Computed values

When PtPd$_{4}$Bi (100) [#12] (9.3 Å thick layer) is calculated with DFT-PBEsol, the N(E) within ~0.2 eV of E$_{F}$ is 0.746 states/eV per atom. Experiment gives undoped MgGeP2 (sphalerite, F-43m) a band gap of 2.0 eV. We ran MS-B86bl on Rh substituting for Mg in MgGeP2 [I-42d] (25% Rh) and found that its computed maximum gap around the Fermi energy is 0.415 eV and its computed E$_{LUMO}$ − E$_{HOMO}$ is 0.000 eV. Experiment gives bulk Ag2Se (P212121) a band gap of 0.07 eV (approximate). When Ag$_{2}$Se (001) [#62] (13.8 Å thick layer) is calculated with hybrid DFT (HSE06), the computed direct band gap is 0.368 eV. When the point defect Sn$_{\mathrm{Pd}}^{0}$ (11-fold site) in Pd$_{5}$SnSe [#123] (28-atom supercell) is calculated with DFT (r2SCAN), the N(E) within ~0.4 eV of E$_{F}$ is 0.495 states/eV per atom. When the point defect v$_{\mathrm{O}}^{0}$ (site 12 of 12) in PbBi$_{3}$Fe$_{3}$TiO$_{12}$ [#1] (40-atom supercell, referenced to the pure elements) is calculated with mBEEF (remark: not the ground state; doubtful: it includes the strain energy of another functional's geometry), the ΔE$_{f}$ is 3.95 eV. We ran revTPSS on the (001) surface of PtSbAs [P213] (12.4 Å film) (remark: doubtful: it includes the strain energy of another functional's geometry) and found that its E$_{surf}$ is 1.00 J/m^2. When the point defect v$_{\mathrm{Ag}}^{0}$ (8-fold site) in SrAg$_{4}$ [#139] (25-atom supercell) is calculated with MS1, the N(E) within ~0.4 eV of E$_{F}$ is 0.337 states/eV per atom. When the point defect As$_{\mathrm{Ti}}$ in TiSi$_{2}$ [#153] (on 1 of 9 sublattice sites) is calculated with r2SCAN+rVV10, the substitution energy E$_{sub}$ is 4.27 eV. When the point defect Al$_{\mathrm{Si}}$ (5-fold site) in Mg$_{5}$Si$_{3}$ [#69] (on 1 of 12 sublattice sites) is calculated with hybrid DFT (HSE06), the substitution energy E$_{sub}$ is 0.67 eV. We ran BLYP on the (110) surface of V5Cr4Ni [P4/mmm] (4.1 Å film) and found that its N(E) within ~0.2 eV of E$_{F}$ is 1.449 states/eV per atom. When the point defect S$_{\mathrm{N}}$ (next to 3 Ta and 3 Ti) in Ti$_{2}$TaW$_{2}$N$_{5}$ [#156] (on 1 of 20 sublattice sites) is calculated with r2SCAN+SOC (remark: doubtful: it includes the strain energy of another functional's geometry), the substitution energy E$_{sub}$ is 2.30 eV. We ran vdW-DF3-opt1 on the (110) surface of TaMo2 [P4/mmm] (6.7 Å film) and found that its N(E) within ~0.2 eV of E$_{F}$ is 1.194 states/eV per atom. When ScOF [#62] is calculated with r2SCAN0, the computed maximum gap around the Fermi energy is 8.066 eV and the computed E$_{LUMO}$ − E$_{HOMO}$ is 8.066 eV. When Cu$_{3}$Al (11-20) [#156] (4.0 Å thick layer) is calculated with DFT (r2SCAN), the electron work function is 4.60 eV. When the point defect C$_{\mathrm{i}}^{0}$ in Y$_{2}$Zn$_{2}$In [#127] (30-atom supercell) is calculated with DFT (r2SCAN), the N(E) within ~0.4 eV of E$_{F}$ is 0.655 states/eV per atom. When Sb3Se4 [R-3m] is calculated with DFT (LDA), the cell volume per atom is 25.6 Å³/atom. When YAuO$_{2}$ (10-10) [#194] (9.2 Å thick layer) is calculated with HSE06@PBE, the computed bandgap energy is 3.39 eV. When a neutral Se vacancy (next to 1 Hf and 2 Sn) in HfSnPtSe6 [Cm] (27-atom cell) is calculated with DFT (LDA), the computed maximum gap around the Fermi energy is 0.431 eV and the computed E$_{LUMO}$ − E$_{HOMO}$ is 0.431 eV. We ran DFT (r2SCAN) on the point defect v$_{\mathrm{Ag}}^{0}$ (site 2 of 4) in Ag$_{5}$In$_{2}$Sn [#47] (32-atom supercell) (remark: doubtful: the k-mesh, or the interpolation on it, may be too coarse) and found that its N(E) within ~0.4 eV of E$_{F}$ is 0.321 states/eV per atom. When the point defect Al$_{\mathrm{Ge}}$ (site 3 of 3) in Ge$_{3}$Bi$_{2}$Te$_{6}$ [#1] (on 1 of 9 sublattice sites) is calculated with v2-sregTM, the N(E) within ~0.4 eV of E$_{F}$ is 0.205 states/eV per atom. When the point defect Zr$_{\mathrm{Hf}}$ in HfTaB$_{4}$ [#191] (on 1 of 4 sublattice sites) is calculated with optB88-vdW (remark: doubtful), the N(E) within ~0.4 eV of E$_{F}$ is 0.242 states/eV per atom. When the (10-11) surface of Y4Ru2Ag [R-3m] (8.2 Å film) is calculated with hybrid DFT (HSE06), the N(E) within ~0.2 eV of E$_{F}$ is 0.568 states/eV per atom. We ran DFT-PBEsol on Mn$_{4}$Ni$_{3}$Pd [#139] and found that its magnetic moment is 2.16 μB/atom. We ran rev-vdW-DF2 on Hf$_{2}$VSe$_{6}$ [#148] and found that its magnetic moment is 0.13 μB/atom. When Nb$_{8}$Fe (001) [#69] (13.6 Å thick layer) is calculated with DFT-PBEsol, the N(E) within ~0.2 eV of E$_{F}$ is 1.111 states/eV per atom. We ran DFT (r2SCAN) on IrB$_{3}$ (11-20) [#187] (7.3 Å thick layer) and found that its N(E) within ~0.2 eV of E$_{F}$ is 0.363 states/eV per atom. We ran TM on YRhNiB$_{2}$C [#119] (remark: doubtful: it includes the strain energy of another functional's geometry) and found that its E$_{f}$ is -0.62 eV per atom. We ran DFT (LDA) on MgMn$_{2}$Cl$_{6}$ [#12] (remark: not the ground state) and found that its largest atomic spin magnetic moment is 4.781 μ_B. We ran MEAM (force field) on the (100) surface of TiPt8 [I4/mmm] (4.1 Å film) and found that its E$_{surf}$ is 2.23 J/m^2. When CrN (11-20) [#194] (6.6 Å thick layer) is calculated with DFT (r2SCAN) (remark: doubtful), the N(E) within ~0.2 eV of E$_{F}$ is 0.440 states/eV per atom, the spin polarization near E$_{F}$ is 2.52 % and the largest atomic spin magnetic moment is 2.307 μ_B. When Ba$_{2}$CN$_{2}$Br$_{2}$ (010) [#12] (11.5 Å thick layer) is calculated with DFT-PBEsol, the valence band maximum below the vacuum level is 4.64 eV. When the point defect v$_{\mathrm{Cs}}^{0}$ in Cs$_{2}$PdTeO$_{6}$ [#164] (30-atom supercell, referenced to the pure elements) is calculated with r2SCAN+rVV10 (remark: doubtful: it includes the strain energy of another functional's geometry), the ΔE$_{f}$ is 6.08 eV.